Computed values

Formula & Symmetry & Case & expt. & Functional & Result \\
\hline
ScCr4Mn & P-3m1 & - & - & DFT-PBE & lattice constant a 4.871 Å; lattice constant c 7.909 Å \\
CoPt3Al6 & P3m1 & - & - & DFT-PBEsol & lattice constant a 4.139 Å; lattice constant c 10.27 Å; density 8.785 g/cm³; mean distance to the nearest neighbour 2.483 Å \\
ordered PbZr0.5Ti0.5O3 & Amm2 & - & - & DFT-PBEsol & lattice constant a 4.016 Å; lattice constant b 7.999 Å; lattice constant c 8.391 Å; density 8.003 g/cm³; mean distance to the nearest neighbour 2.034 Å; shortest distance from Pb to another atom 2.441 Å \\
Si3Ge2Sn & Imm2 & - & - & DFT-PBE & lattice constant a 4.061 Å; lattice constant b 4.067 Å; lattice constant c 17.30 Å; density 4.049 g/cm³; mean distance to the nearest neighbour 2.460 Å; shortest distance from Sn to its first shell of neighbours 2.581 Å \\
W4Ag3 & Fmm2 & - & - & DFT-PBE & lattice constant a 3.174 Å; lattice constant b 4.460 Å; lattice constant c 33.06 Å; density 15.03 g/cm³; mean distance to the nearest neighbour 2.735 Å \\
B1 silver fluoride & - & - & a = 4.93 Å (NaCl type), density = 7.076 g/cm³ (rock salt (B1)) & DFT-PBEsol & lattice constant a 4.888 Å; density 7.216 g/cm³; mean distance to the nearest neighbour 2.444 Å \\
ordered Cd0.5Zn0.5Se & P6_3mc & +3% isotropic strain within the (0001) plane & - & DFT-PBEsol & lattice constant a 4.253 Å; lattice constant c 13.37 Å; density 5.321 g/cm³; mean distance to the nearest neighbour 2.516 Å; shortest distance from Se to its first shell of neighbours 2.446 Å; longest distance from Se to its first shell of neighbours 2.636 Å \\
Ge3Si5 & Cm & at 4 GPa & - & DFT (r2SCAN) & lattice constant a 14.31 Å; lattice constant b 3.835 Å; lattice constant c 6.632 Å; density 3.691 g/cm³; mean distance to the nearest neighbour 2.343 Å; shortest distance from Ge to its first shell of neighbours 2.352 Å \\
PbHfO2S & P4/mmm & under 12 GPa & - & DFT (LDA) & lattice constant a 3.972 Å; lattice constant c 4.862 Å; density 9.735 g/cm³; mean distance to the nearest neighbour 2.240 Å; shortest distance from Pb to its first shell of neighbours 2.809 Å; longest distance from Pb to its first shell of neighbours 3.139 Å \\
ordered Hf0.25Zr0.75N & Cmmm & - & - & DFT (r2SCAN) & lattice constant a 6.469 Å; lattice constant b 9.141 Å; lattice constant c 3.228 Å; density 8.842 g/cm³; mean distance to the nearest neighbour 2.264 Å; shortest distance from Zr to its first shell of neighbours 2.285 Å \\
BiMn3O6 & P6_3mc & - & - & PBE+U & lattice constant a 7.010 Å; lattice constant c 5.895 Å \\
Si2CSn & Pmm2 & - & - & DFT-PBEsol & lattice constant a 3.217 Å; lattice constant b 3.921 Å; lattice constant c 5.463 Å; density 4.503 g/cm³; mean distance to the nearest neighbour 2.098 Å; shortest distance from Sn to its first shell of neighbours 2.236 Å \\
MgCdZnTe3 & P3m1 & - & - & DFT-PBEsol & lattice constant a 4.474 Å; lattice constant c 11.01 Å; density 5.090 g/cm³; mean distance to the nearest neighbour 2.709 Å \\
Ga4Al4N7As & Pm & ε_[100] = -0.8%, uniaxial & - & DFT-PBE & lattice constant a 5.644 Å; lattice constant b 3.255 Å; lattice constant c 10.98 Å; density 4.677 g/cm³; mean distance to the nearest neighbour 1.958 Å; shortest distance from N to its first shell of neighbours 1.864 Å \\
BiSbSe2Te & - & sheet & - & DFT-PBEsol & lattice constant a 4.127 Å; lattice constant b 7.165 Å; mean distance to the nearest neighbour 2.862 Å; height between the outermost atoms 7.216 Å \\
ordered CeCl1.5Br1.5 & Pm & - & - & DFT-PBE & lattice constant a 7.681 Å; lattice constant b 4.312 Å; lattice constant c 7.976 Å; density 4.472 g/cm³; mean distance to the nearest neighbour 2.963 Å; β of the conventional cell 118.3 ° \\